Calculated properties

Formula	Symmetry	Case	Method	Remark	Result
SnGeO3	R-3	-	HSE06 with spin-orbit coupling where it matters, at 300 K	-	hole density-of-states effective mass (HSE06) 0.63 mₑ
LiInGaAsS2	Imm2	-	HSE06 with spin-orbit coupling where it matters, at 300 K	-	hole density-of-states effective mass (HSE06) 2.02 mₑ
hafnium tungstate (HfW2O8)	P-3m1	-	HSE06 with spin-orbit coupling where it matters, at 300 K	-	hole density-of-states effective mass (HSE06) 14.61 mₑ
CsK2P	P63mc	-	HSE06 with spin-orbit coupling where it matters, at 300 K	-	hole density-of-states effective mass (HSE06) 4.37 mₑ
SnSiAs2	P3m1	carriers: holes	HSE06 with spin-orbit coupling where it matters, at 300 K	-	hole density-of-states effective mass (HSE06) 0.40 mₑ
Si8BC8P	P3m1	-	HSE06 with spin-orbit coupling where it matters, at 300 K	-	hole density-of-states effective mass (HSE06) 1.07 mₑ
vanadium antimonate (VSbO4)	I41/a	-	HSE06 with spin-orbit coupling where it matters, at 300 K	-	hole density-of-states effective mass (HSE06) 2.74 mₑ
BeRe2O8	P-3m1	-	HSE06 with spin-orbit coupling where it matters, at 300 K	-	hole density-of-states effective mass (HSE06) 5.02 mₑ
SrSnO2	C2/c	-	HSE06 with spin-orbit coupling where it matters, at 300 K	-	hole density-of-states effective mass (HSE06) 1.13 mₑ
WMoTe4	P-6m2	carriers: holes	HSE06 with spin-orbit coupling where it matters, at 300 K	-	hole density-of-states effective mass (HSE06) 0.54 mₑ
Pb2TeI2	R-3m	-	HSE06 with spin-orbit coupling where it matters, at 300 K	-	hole density-of-states effective mass (HSE06) 0.37 mₑ; density of states effective mass for electrons m_de with the HSE06 hybrid functional 0.32 mₑ
InS	C2/m	carriers: holes	HSE06 with spin-orbit coupling where it matters, at 300 K	-	hole density-of-states effective mass (HSE06) 1.91 mₑ
GeSi2As3	C2/m	-	HSE06 with spin-orbit coupling where it matters, at 300 K	-	hole density-of-states effective mass (HSE06) 1.63 mₑ
In2MoN4	Fd-3m	-	HSE06 with spin-orbit coupling where it matters, at 300 K	-	hole density-of-states effective mass (HSE06) 1.23 mₑ
GeSiAs2	Cm	carriers: holes	HSE06 with spin-orbit coupling where it matters, at 300 K	-	hole density-of-states effective mass (HSE06) 1.66 mₑ
Be2(NH3)B2N2F4	P3	carriers: holes	HSE06 with spin-orbit coupling where it matters, at 300 K	-	hole density-of-states effective mass (HSE06) 2.53 mₑ
WAs2Te2	P3m1	-	HSE06 with spin-orbit coupling where it matters, at 300 K	-	hole density-of-states effective mass (HSE06) 0.73 mₑ
Ac2Sn2O7	Fd-3m	carriers: holes	HSE06 with spin-orbit coupling where it matters, at 300 K	-	hole density-of-states effective mass (HSE06) 1.11 mₑ
Au3Cr7O12	P63/mcm	carriers: holes	HSE06 with spin-orbit coupling where it matters, at 300 K	without spin-orbit coupling	hole density-of-states effective mass (HSE06) 4.67 mₑ
CdZnAs2	Pca21	carriers: holes	HSE06 with spin-orbit coupling where it matters, at 300 K	-	hole density-of-states effective mass (HSE06) 0.40 mₑ
Li6Mg2SnSe6	R-3	carriers: holes	HSE06 with spin-orbit coupling where it matters, at 300 K	-	hole density-of-states effective mass (HSE06) 4.09 mₑ
KAu	Fm-3m	-	HSE06 with spin-orbit coupling where it matters, at 300 K	-	hole density-of-states effective mass (HSE06) 12.21 mₑ
MgHfO2	R3m	-	HSE06 with spin-orbit coupling where it matters, at 300 K	-	hole density-of-states effective mass (HSE06) 2.01 mₑ